{"compound": "Sr4Ca2SSe3Te2", "space_group": "C2/m", "method": "hybrid DFT (HSE06)", "excess enthalpy over a mechanical mixture of C2/m Ca₆SSe₃Te₂ and C2/m Sr₆SSe₃Te₂ [meV/atom]": 28.33}